First-principles data

fluorinated α-Al<sub>2</sub>O<sub>3</sub>(0001), θ(F) = 15.3 nm⁻², reaction Al(HCOO)* + F* + HCOOH(g) → Al(HCOO)2* + HF(g) at a top Al atom (originally bonded to 3 O and 3 F), lateral cell area of 1.37 nm² by HSE06-D3(BJ)//r2SCAN+rVV10 (remark: not checked against measurements) -> reaction energy of ligand uptake 0.63 eV